{"compound": "Ti3FeAl3Si2", "space_group": "P31m", "system": "Ni substituting for Si, 1 in 6", "method": "r2SCAN", "substitution energy [eV]": -0.1}
{"compound": "CuPtZr4", "space_group": "P4/mmm", "system": "Co_Pt, sublattice concentration 1/4", "method": "HSE06", "substitution energy [eV]": 1.4}
{"compound": "LaNbO4", "space_group": "I41/a", "system": "Re substituting for Nb, 1 in 8", "method": "PBEsol", "substitution energy [eV]": 5.7}
{"compound": "PtRh2LaB", "space_group": "P2/m", "system": "Hf_La, sublattice concentration 1/6", "method": "HSE06", "remark": "doubtful: it includes the strain energy of another functional's geometry", "substitution energy [eV]": 0.3}
{"compound": "Ga4PdPt3Ba2", "space_group": "C222", "system": "Sn_Ga (site 3 of 3), sublattice concentration 1/12", "method": "PET-OMAD-S (machine-learned potential)", "substitution energy [eV]": -0.1}
{"compound": "Ag6InAl", "space_group": "R-3", "system": "Pb substituting for In, 1 in 4", "method": "PET-OMat-S (machine-learned potential)", "substitution energy [eV]": 0.5}
{"compound": "CuPtBiS3", "space_group": "P212121", "system": "Cl substituting for S (next to 1 Cu and 2 Pt), 1 in 24", "method": "HSE06", "substitution energy [eV]": 1.1}
{"compound": "Mn2NbZr", "space_group": "Fm-3m", "system": "Ta_Nb, sublattice concentration 1/8", "method": "r²SCAN+rVV10", "substitution energy [eV]": -0.2}
{"compound": "Ni2Zr2P3", "space_group": "P-1", "system": "Pt_Ni (site 1 of 2), sublattice concentration 1/8", "method": "MACE-MPA-0 (machine-learned potential)", "substitution energy [eV]": 0.5}
{"compound": "CoSi", "space_group": "P21/c", "system": "Ir substituting for Co, 1 in 16", "method": "HSE06", "remark": "doubtful: it includes the strain energy of another functional's geometry", "substitution energy [eV]": -0.6}
{"compound": "CuLaMg4", "space_group": "P-62m", "system": "Ca_Mg (next to 2 Cu, 2 La and 8 Mg), sublattice concentration 1/24", "method": "PBEsol", "substitution energy [eV]": 0.5}
{"compound": "τ-MnAl", "space_group": "P4/mmm", "system": "Ge substituting for Al, 1 in 16", "method": "r²SCAN+rVV10", "remark": "doubtful: it includes the strain energy of another functional's geometry", "substitution energy [eV]": 0.4}